DFT results

Compound	Space group	System	Method	Effective elastic modulus of the slowest sound wave at tensile strain ε = 12.5% [GPa]
CrSi2	P6222, no. 180	C40 structure, in tension along [10-10], other stresses relaxed	r²SCAN	35.0